Simulation summary

According to r2SCAN+rVV10, gallium sesquitelluride [Imm2] has an electron density of states mass of 0.77 m_e, an effective density of conduction states at 300 K of 1.7e+19 per cm³, a distance to the next conduction band of 0.08 eV, a hole mass of 0.59 m_e, a hole density of states mass of 1.1 m_e and an effective density of valence states at 300 K of 2.7e+19 per cm³. Experiment gives Ga2Te3 (α, cubic, F-43m) a hole mass of 0.23 m_e. According to r2SCAN+rVV10, Cs2HgAlBr5 [I4mm] has an electron density of states mass of 1.2 m_e, an effective density of conduction states at 300 K of 3.1e+19 per cm³, a distance to the next conduction band of 1.25 eV, a hole mass of 1.7 m_e, a hole density of states mass of 6.2 m_e and an effective density of valence states at 300 K of 3.8e+20 per cm³. According to r2SCAN+U, A-site ordered spinel LiGaCr4O8 has an electron density of states mass of 1.4 m_e, an effective density of conduction states at 300 K of 4.1e+19 per cm³, a distance to the next conduction band of its spin of 0.03 eV, a hole mass of 3.7 m_e, a hole density of states mass of 3.9 m_e and an effective density of valence states at 300 K of 1.9e+20 per cm³. At the r2SCAN+rVV10 level, MgP4O6Cl10 [P-1] shows an electron density of states mass of 6.2 m_e, an effective density of conduction states at 300 K of 3.9e+20 per cm³, a distance to the next conduction band of 0.00 eV, a hole density of states mass of 13 m_e, an effective density of valence states at 300 K of 1.1e+21 per cm³ and a distance to the next valence band of 0.07 eV. At the DFT (r2SCAN) level, InGaAl2O6 [C2/c] shows an electron density of states mass of 0.35 m_e, an effective density of conduction states at 300 K of 5.3e+18 per cm³, a distance to the next conduction band of 2.66 eV, a hole mass of 2.3 m_e, a hole density of states mass of 3.0 m_e and an effective density of valence states at 300 K of 1.3e+20 per cm³. According to DFT (r2SCAN), lithium monophosphide [P212121] has an electron density of states mass of 1.2 m_e, an effective density of conduction states at 300 K of 3.1e+19 per cm³, a distance to the next conduction band of 0.08 eV, a hole mass of 0.58 m_e, a hole density of states mass of 0.91 m_e and an effective density of valence states at 300 K of 2.2e+19 per cm³. At the DFT (r2SCAN) level, SrZr(PO4)2 [C2/m] shows an electron density of states mass of 3.2 m_e, an effective density of conduction states at 300 K of 1.4e+20 per cm³, a distance to the next conduction band of 0.30 eV, a hole mass of 4.2 m_e, a hole density of states mass of 9.1 m_e and an effective density of valence states at 300 K of 6.9e+20 per cm³. According to DFT (r2SCAN), K3Bi2PaO9 [P-3m1] has an electron density of states mass of 0.30 m_e, an effective density of conduction states at 300 K of 4.2e+18 per cm³, a distance to the next conduction band of 3.24 eV, a hole mass of 3.2 m_e, a hole density of states mass of 8.3 m_e and an effective density of valence states at 300 K of 6e+20 per cm³. According to r2SCAN+U, PbBi2NiO6 [R3] has an electron density of states mass of 4.4 m_e, an effective density of conduction states at 300 K of 2.3e+20 per cm³, a distance to the next conduction band of its spin of 0.17 eV, a hole mass of 5.7 m_e, a hole density of states mass of 9.7 m_e and an effective density of valence states at 300 K of 7.6e+20 per cm³. At the DFT (r2SCAN) level, KLiCN2 [P2/c] shows an electron density of states mass of 0.96 m_e, an effective density of conduction states at 300 K of 2.4e+19 per cm³, a distance to the next conduction band of 0.32 eV, a hole mass of 2.1 m_e, a hole density of states mass of 4.0 m_e and an effective density of valence states at 300 K of 2e+20 per cm³. According to DFT (r2SCAN), Sr3(BH4)3(BO3) [Cmc21] has an electron density of states mass of 0.83 m_e, an effective density of conduction states at 300 K of 1.9e+19 per cm³, a distance to the next conduction band of 0.32 eV, a hole mass of 3.5 m_e, a hole density of states mass of 3.2 m_e and an effective density of valence states at 300 K of 1.4e+20 per cm³. According to DFT (r2SCAN), Bi25GaO39 [P1] has an electron density of states mass of 1.6 m_e, an effective density of conduction states at 300 K of 5e+19 per cm³, a distance to the next conduction band of 0.01 eV, a hole mass of 2.6 m_e, a hole density of states mass of 2.5 m_e and an effective density of valence states at 300 K of 9.7e+19 per cm³. According to r2SCAN+U, Ag2VO(P2O7) [P21/c] has an electron density of states mass of 9.8 m_e, an effective density of conduction states at 300 K of 7.7e+20 per cm³, a distance to the next conduction band of its spin of 0.00 eV, a distance to the conduction bottom of the other spin of 0.04 eV, a hole mass of 7.9 m_e and a hole density of states mass of 5.0 m_e. According to r2SCAN+rVV10, Rb2PrTmS4 [P2/m] has an electron density of states mass of 0.98 m_e, an effective density of conduction states at 300 K of 2.4e+19 per cm³, a distance to the next conduction band of 0.03 eV, a hole mass of 0.91 m_e, a hole density of states mass of 1.6 m_e and an effective density of valence states at 300 K of 5.2e+19 per cm³. According to r2SCAN+rVV10, C4H14N12O2 [P21/c] has an electron density of states mass of 6.0 m_e, an effective density of conduction states at 300 K of 3.7e+20 per cm³, a distance to the next conduction band of 0.00 eV, a hole mass of 7.5 m_e, a hole density of states mass of 9.6 m_e and an effective density of valence states at 300 K of 7.5e+20 per cm³. At the r2SCAN+rVV10 level, C13H14O3S [P-1] shows an electron density of states mass of 8.7 m_e, an effective density of conduction states at 300 K of 6.4e+20 per cm³, a distance to the next conduction band of 0.00 eV, a hole mass of 7.1 m_e, a hole density of states mass of 12 m_e and an effective density of valence states at 300 K of 9.9e+20 per cm³. At the r2SCAN+U+rVV10 level, K2VBr4Cl2 [C2/m] shows an electron density of states mass of 3.6 m_e, an effective density of conduction states at 300 K of 1.7e+20 per cm³, a distance to the next conduction band of its spin of 0.05 eV, a hole mass of 1.3 m_e, a hole density of states mass of 2.1 m_e and an effective density of valence states at 300 K of 7.8e+19 per cm³. At the r2SCAN+U level, CaNiP4O12 [C2/c] shows an electron density of states mass of 28 m_e, an effective density of conduction states at 300 K of 3.6e+21 per cm³, a distance to the next conduction band of its spin of 0.10 eV, a hole mass of 4.9 m_e, a hole density of states mass of 13 m_e and an effective density of valence states at 300 K of 1.2e+21 per cm³. According to r2SCAN+rVV10, Ba2(H2PO3)2(C2O4) [C2/c] has an electron density of states mass of 4.0 m_e, an effective density of conduction states at 300 K of 2e+20 per cm³, a distance to the next conduction band of 0.05 eV, a hole mass of 7.0 m_e, a hole density of states mass of 9.8 m_e and an effective density of valence states at 300 K of 7.7e+20 per cm³. According to DFT (r2SCAN), CuHg2GaS4 [I-4] has an electron density of states mass of 0.049 m_e, an effective density of conduction states at 300 K of 2.7e+17 per cm³, a distance to the next conduction band of 2.08 eV, a hole mass of 0.95 m_e, a hole density of states mass of 2.0 m_e and an effective density of valence states at 300 K of 6.9e+19 per cm³. At the r2SCAN+rVV10 level, Na2PuBr2Cl4 [C2/m] shows an electron density of states mass of 12 m_e, an effective density of conduction states at 300 K of 1e+21 per cm³, a distance to the next conduction band of its spin of 0.30 eV, a distance to the conduction bottom of the other spin of 1.07 eV, a hole mass of 2.0 m_e and a hole density of states mass of 1.8 m_e. At the r2SCAN+rVV10 level, C36H38 [P-1] shows an electron density of states mass of 8.7 m_e, an effective density of conduction states at 300 K of 6.4e+20 per cm³, a distance to the next conduction band of 0.73 eV, a hole mass of 7.9 m_e, a hole density of states mass of 8.3 m_e and an effective density of valence states at 300 K of 6e+20 per cm³. At the r2SCAN+rVV10 level, CaYAuTe3 [P21/m] shows an electron density of states mass of 0.59 m_e, an effective density of conduction states at 300 K of 1.1e+19 per cm³, a distance to the next conduction band of 0.26 eV, a hole mass of 0.34 m_e, a hole density of states mass of 0.63 m_e and an effective density of valence states at 300 K of 1.3e+19 per cm³. At the r2SCAN+U level, K3ThU2O9 [P3m1] shows an electron density of states mass of 27 m_e, an effective density of conduction states at 300 K of 3.6e+21 per cm³, a distance to the next conduction band of its spin of 0.46 eV, a distance to the conduction bottom of the other spin of 0.03 eV, a hole density of states mass of 25 m_e and an effective density of valence states at 300 K of 3.1e+21 per cm³.